First-principles data

| Crystal | Case | Theory | Remark | ΔEB(Ga 1s, initial state) with respect to the pristine-film Ga average [eV] | Ga 1s BE shift (initial state only, same atom, defective minus pristine) [eV] |
|---|---|---|---|---|---|
| amorphous In-Ga-Zn oxide (In:Ga:Zn = 1:3:6) | Ga atom (bonded to 4 O; 2.43 Å from the defect) at interstitial H (charge -1; as a hydroxyl; nearest metals Zn at 2.4 Å, Ga at 2.4 Å, Ga at 2.6 Å, Ga at 2.8 Å and Zn at 3.1 Å) | DFT (r2SCAN) | not checked against measurements; a learned potential made the glass; metals trap two of the electrons, and in HSE06 such forms are almost never as stable as charge +1; without the cell's charged background, about 0.2 eV higher per unit of positive charge; with the core hole its sign may differ | 0.04 | 0.03 |
| amorphous In-Ga mixed oxide with a molar In-to-Ga ratio of 1:5 | Ga atom (bonded to 5 O; 2.58 Å from the defect) at interstitial H (charge -1; as a hydroxyl; nearest metals Ga at 2.6 Å, Ga at 2.6 Å, Ga at 2.7 Å, Ga at 2.8 Å and Ga at 3.0 Å) | DFT (r2SCAN) | not checked against measurements; a learned potential made the glass; metals trap two of the electrons, and in HSE06 such forms are almost never as stable as charge +1; includes a lasting rearrangement of the glass; without the cell's charged background, about 0.2 eV higher per unit of positive charge; with the core hole its sign may differ | -0.12 | 0.39 |